Calculated properties

* Nb$_4$VMn$_5$(110) in P4/mmm, thickness t = 8.5 Å: r2SCAN (remark: doubtful) DOS near E$_F$ (about ±0.2 eV) 0.682 states/eV per atom, spin polarization P close to the Fermi level -5.73 %, highest spin moment of any atom 3.162 μB
* SrVO3 in P21/m, (010) surface, 7.9 Å film: PBEsol IP 2.8 eV